Sr4Bi4Mn2Nb4O23 (#12); r2SCAN+U; m_e* at 10° from [10−1]: 0.34 mₑ; m_e* at 10° from [101]: 0.37 mₑ
TiNiIr2 (#123); DFT (r2SCAN); unscreened free-carrier plasma energy ħω_p: 5.25 eV; lowest bare plasma energy over all polarisations: 4.38 eV; α_s (opaque sample): 37 %; luminous transmittance of a 10 nm thick film: 8 %; hyperbolic window width: 0.00 eV; absorptive part ε_2 of the interband dielectric function averaged from 800 to 2500 nm: 36
MgAgIn (#187); DFT (r2SCAN); Ag 4d projected DOS at the Fermi level (states/eV per Ag atom): 0.042; In 5s projected DOS at the Fermi level (states/eV per In atom): 0.075; In 5p projected DOS at the Fermi level (states/eV per In atom): 0.45
LaCu10Ag (#47); DFT (r2SCAN); interband part of Im ε(ω) at a photon energy of 3 eV: 11; interband part of Im ε(ω) at a photon energy of 5 eV: 5.3
K3Ba2WO6 (#2); r2SCAN+U shifted to the HSE06 gap; theoretical absorption onset energy minus bandgap: 0.49 eV; threshold energy for direct absorption of 10 per micrometer: 4.15 eV; direct absorption coefficient at 589 nm: 1.1 per μm; theoretical maximum power conversion efficiency of a 0.5 μm thick solar cell from direct absorption: 17.1 %
Sr2Ag3Zn5 (#115); DFT (r2SCAN); unscreened free-carrier plasma energy ħω_p: 5.13 eV; lowest bare plasma energy over all polarisations: 4.22 eV; position of the lowest plasmon resonance: 9.29 eV; negative of the ratio of the real to the imaginary part of the permittivity at 633 nm: 1.5; α_s (opaque sample): 23 %; luminous transmittance of a 10 nm thick film: 34 %
C10H21ClCuN3Si (#2); hybrid DFT (HSE06); theoretical E_g: 5.04 eV
VRuP (#62); DFT (r2SCAN); net magnetization: 0.00 μ_B/atom
Cs4La6OsBr13 (#2); r2SCAN+rVV10; 5d-projected electron count per Os site in the occupied bands: 6.7; band center ε_5d − E_VBM of occupied Os states: -2.56 eV; 4p-projected electron count per Br site in the occupied bands: 5.5; band center ε_4p − E_VBM of occupied Br states: -5.34 eV
Ba2Zn3Sn (#69); DFT (r2SCAN); interband part of Im ε(ω) at a photon energy of 3 eV: 8.9; interband part of Im ε(ω) at a photon energy of 5 eV: 5.2
ScAuPb (#216); hybrid DFT (HSE06); theoretical E_g: 0.20 eV
URuH5 (#71); DFT (r2SCAN); dip position in the reflection spectrum: 520 nm; minimum reflectance of the dip: 25 %
Ni7SiAs2P2 (#139); DFT (r2SCAN); DOS at the Fermi level: 0.35 per eV per atom
Rb3SmDy2S6 (#12); r2SCAN+rVV10; electron effective mass along the b axis: 0.49 mₑ; electron effective mass along a: 0.49 mₑ; effective electron mass along c*: 0.68 mₑ
Ba3Ca2Ag2 (#12); DFT (r2SCAN); net magnetization: 0.04 μ_B/atom
ZrRhIrAl (#216); DFT (r2SCAN); rhodium site moment: 0.27 μ_B; iridium site moment: 0.14 μ_B
Mn3O(SeO3)3 (#12); r2SCAN+U; net magnetization: 0.19 μ_B/atom
Y6Mg5Sn (Cmmm); DFT (r2SCAN); dip position in the reflection spectrum: 490 nm; minimum reflectance of the dip: 51 %
LaYPt (#129); DFT (r2SCAN) (remark: metallic, and in good metals electrons carry most of the heat); B/G: 6.44; longitudinal elastic wave velocity (v_l): 3.07 km/s; v_t: 1.10 km/s; average speed of sound: 1.25 km/s; Debye temperature T_D: 123 K; minimum lattice thermal conductivity: 0.32 W m-1 K-1
C12H14Cl2O4 (#15); hybrid DFT (HSE06); theoretical E_g: 2.47 eV
DySCl (#14); DFT (r2SCAN); average volume of dysprosium atoms by Bader partitioning: 15.6 Å³; average volume of sulfur atoms by Bader partitioning: 28.7 Å³; average volume of chlorine atoms by Bader partitioning: 29.2 Å³
Mo2Ni9Zn (#123); DFT (r2SCAN); interband part of Im ε(ω) at a photon energy of 3 eV: 20; interband part of Im ε(ω) at a photon energy of 5 eV: 6.7
FeCo2 (#63); DFT (r2SCAN); maximum ρλ over the transport axes: 8.42 ×10⁻¹⁶ Ω m²; spin polarization of the current: 61 %
SmHoNCl3 (C2/m); r2SCAN+rVV10; b-axis hole mass m_h,b: 0.75 mₑ
Tl2ZnBr4 (#11); r2SCAN+rVV10; volume: 31.6 Å³/atom
Cs4Ca3PuCl12 (#229); r2SCAN+rVV10; saturation magnetization: 0.11 T
NaTbF4 (#141); DFT (r2SCAN); sodium electric field gradient (V_zz): 0.103 ×10²¹ V/m²; η of the EFG at Na: 0.00; unsigned quadrupole coupling constant (QCC) of Na: 0.258 MHz; highest pure quadrupole resonance frequency of sodium: 0.129 MHz; fluorine electric field gradient (V_zz): 2.20 ×10²¹ V/m²; η of the EFG at F: 0.55
Ca6PdSb2 (#189); r2SCAN+rVV10; DOS at the Fermi level: 0.47 per eV per atom
YSc4Ni5 (#123); DFT (r2SCAN); volume: 16.2 Å³/atom
Pd6SnTe2 (#107); DFT (r2SCAN); tin electric field gradient (V_zz): -3.33 ×10²¹ V/m²; η of the EFG at Sn: 0.00
VNiRh2 (#123); DFT (r2SCAN); vanadium electric field gradient (V_zz): -1.01 ×10²¹ V/m²; η of the EFG at V: 0.00; unsigned quadrupole coupling constant (QCC) of V: 1.27 MHz; highest pure quadrupole resonance frequency of vanadium: 0.272 MHz; nickel electric field gradient (V_zz): -1.40 ×10²¹ V/m²; η of the EFG at Ni: 0.00
BaAu2SnSe3S (#1); r2SCAN+rVV10 shifted to the HSE06 gap; theoretical absorption onset energy minus bandgap: 0.90 eV; threshold energy for direct absorption of 10 per micrometer: 2.49 eV; direct absorption coefficient at 589 nm: 0.55 per μm; theoretical maximum power conversion efficiency of a 0.5 μm thick solar cell from direct absorption: 12.9 %